DFT results

Within RPBE, Cu replacing Ni at a (111) twin boundary in NiSi (MnP-type) (solute coverage 0.88 atoms/nm²) (remark: not checked against measurements) is found to have a ΔE_seg, most stable site, referenced to the like site in bulk NiSi (negative for binding) of -0.49 eV.